Computed values

| compound | space group | case | theory | remark | result |
|---|---|---|---|---|---|
| the gas-phase ligand exchange MoH2Cl3 + AlH3 → MoH3Cl2 + AlH2Cl | - | - | CCSD(T)//ωB97X-D3(BJ) | not checked against measurements | ΔH of reaction at 298 K -63.3 kJ mol⁻¹ |
| HfZrO4 | Pc | C on O's site next to Sc on Hf's site, polar orthorhombic phase, Hf and Zr in alternate (001) planes, charge -1, on the O site with 2 Hf at 2.04 to 2.13 Å and 1 Zr at 2.17 Å, atom: C with 1 O at 1.53 Å, 2 Zr at 2.17 to 2.55 Å, 1 Hf at 2.19 Å and 1 Sc at 2.20 Å, part of the defect | PBEsol ΔSCF on r2SCAN geometries | such values missed their lab check | C 1s binding energy minus that of carbon substituting for oxygen in charge state -2 2.31 eV |
| IGZO | P2/m, #10 | F_i-W_In associate, with its cations ordered, on the In site with 6 O neighbours at a mean 2.19 Å, net spin 0 μB at charge +2 and 1 μB at charge +1, in a metastable form at charge +1 | r2SCAN | from an extrapolated curve; such values missed their lab check | lattice relaxation energy in charge state +1, starting from the relaxed structure of charge state +2 0.84 eV; Huang–Rhys factor for lattice relaxation after the charge-state change +2 → +1, evaluated in charge state +1 24 |
| cubic indium oxide | - | Te_O, net spin 0 μB at charge +6 and 1 μB at charge +5, in a metastable form at charge +6 | r2SCAN | it has rearranged away from the named sites; a lower state was found; one charge is never the lowest (negative U); an unsure charge correction; such values missed their lab check | lattice relaxation energy in charge state +6, starting from the relaxed structure of charge state +5 1.38 eV |
| Mg,Nb-codoped polar orthorhombic HfO2 (Pca2₁) with 6.25% Mg and 12.5% Nb on the cation sites | - | stress-free, one quasi-random Hf26Nb4Mg2O64 cell, uniform polarization reversal through the tetragonal structure | r2SCAN | the same calculation in r2SCAN+rVV10 missed its lab check; the tetragonal structure is distorted; real films switch at far lower fields | intrinsic Ec from the steepest slope of the path (forward) 10.5 MV/cm; backward intrinsic coercive field (maximum-slope estimate from the switching path) 12.0 MV/cm |
| oxygen interstitial near the heterointerface of an amorphous SiO2 film on amorphous InGaZnO4 | - | 4.7 Å into the amorphous InGaZnO4 from interface 1, bonded to 1 Ga + 1 In + 1 O at charge +2, bonded to 2 Ga + 2 In at charge -2 | r2SCAN | one site in one model; a metastable level in HSE06; the glass itself may hold the carrier; its depth differs with its charge; the same calculation in HSE06 missed its lab check | ε(+2/+1) − E_VBM, a-InGaZnO4 0.13 eV |
| Ru(0001)-(2×2) with 0.25 ML of O in hcp sites | - | C atom (bonded to 3 H and N; C-N 1.46 Å) of intact adsorbed Hf(NEtMe)4, coverage 0.57 per nm² | RPBE ΔSCF on r2SCAN+rVV10 geometries | not checked against measurements; the hole is probably overscreened in this small cell; a charge-transfer final state, so the main line may lie higher | core-level C 1s binding-energy shift (relative to C bonded to 3 H and N in gaseous Hf(NEtMe)4, a mean over 4 such atoms, after adding the adsorbate-free surface's work function) 0.65 eV |
| gas-phase abstraction Mo(PhEt)2 + CH3 → Mo(cyclo[C(CH2CH2)CHCHCHCHCH])(PhEt) + CH4 | - | PhEt: ethylbenzene | PW6B95-D3(BJ)//ωB97X-D3(BJ) | the same calculation in ωB97M-V missed its lab check on activation energies | enthalpy of activation at 298 K (doublet pathway, from separated reactants) 43.7 kJ mol⁻¹ |
| a-InZnO (In:Zn = 1:2) | - | O atom (bonded to 3 In and 1 Zn; 3.77 Å from the defect) at an O vacancy with two H 4.1 and 4.2 Å away (charge 0; as two H on metals; the missing O was bonded to 4 In; the metals nearest to the vacant site are In at 2.3 Å, In at 2.6 Å, In at 2.6 Å, In at 2.8 Å and Zn at 3.0 Å) | HSE06 on r2SCAN geometries | such values missed their lab check; a learned potential made the glass | C_Q(¹⁷O) 2.40 MHz |
| amorphous In-Zn oxide (In:Zn = 2:1) | - | O atom (bonded to 4 In; 3.96 Å from the defect) at an O vacancy (charge 0; the missing O was bonded to 3 In; nearest metals In at 1.6 Å, In at 2.0 Å, In at 2.4 Å, Zn at 3.1 Å and In at 3.5 Å) | r2SCAN | such values missed their lab check; a learned potential made the glass | C_Q(¹⁷O) -2.51 MHz; EFG asymmetry parameter η 0.06 |
| α-cristobalite SiO2(101) with 4.9 single silanols per nm² | - | C atom (in C7H9Mn; bonded to 3 H and C) of the adsorbed product of the step O-H* + Mn(EtCp)2 → O-Mn(EtCp)* + EtCpH, coverage 0.61 per nm² | PBEsol ΔSCF on r2SCAN+rVV10 geometries | its lab check passed, but had no case like this; the product may have lower forms | C 1s core-level binding energy (CLBE, from the surface's pre-adsorption vacuum level, aligned to one measured peak) 289.81 eV |
| non-crystalline In–Ga–Zn oxide with [In]:[Ga]:[Zn] = 10:1:1 | - | In atom (bonded to 5 O at 2.11 to 2.33 Å), defect-free, quenched sample 6 | r2SCAN with semicore states | such values missed their lab check, which had only other elements; a learned potential made the glass; the sign means little, as η is near 1 | ¹¹⁵In C_Q 191 MHz |